First-principles data

When Ga3B4P7 (I-4m2) (-1% biaxial strain in the (100) plane) is calculated with HISS, the computed energy band gap is 1.3 eV.
We ran HSE06+D3(BJ) on 1T-silicon ditelluride (P-3m1) (+2% uniaxial deformation along [11-20]) and found that its computed energy band gap is 0.0 eV.
We ran HSE06 on Ca5Bi2O2 (P4/mmm) and found that its computed energy band gap is 1.3 eV.
We ran r²SCAN on WAs2 (C2/m) (-0.5% biaxial strain in the (001) plane) and found that its computed energy band gap is 0.0 eV.